- Mg2HfGeO6 (R3), R3 order with 100% unlike pairs: rMS-RPBEl (remark: doubtful: it includes the strain energy of another functional's geometry) energy relative to the R3 ordering with 46% unlike pairs 8.107 meV per atom